formula; symmetry; system; theory; energy of formation [eV per atom]; expt.
lithium metaplumbate (Li₂PbO₃); C2/m; -; r2SCAN; -1.57; -
LiAgO2; Pnma; -; r²SCAN+rVV10; -0.81; -
SrMg₂As₂; P-3m1; -; HSE06; -1.09; -
barium hydride iodide (BaHI); P4/nmm; -; PBEsol; -1.28; -
Cs2Ge2Se5; P-43m; -; r²SCAN+rVV10; -0.80; -
calcium indium sulfide (CaIn₂S₄); P-3m1; -; LDA; -1.03; -
Li2TiWO6; R3; -; r2SCAN; -2.67; -
Cs2TeSe3; Cm; -; r²SCAN+rVV10; -0.85; -
Th₂GeO₂; I4/mmm; -; r2SCAN; -2.78; -
Hg₃Nb₃O₉Se; I-42d; -; r2SCAN; -2.01; -
calcium metaphosphate (CaP₂O₆); P4₃2₁2; ISPIN = 1; r2SCAN; -2.69; CaP2O6 (amorphous): formation enthalpy = -587 kcal/mol (298 K, glassy)
Pd₃Ga₅Si; Imm2; -; r2SCAN; -0.40; -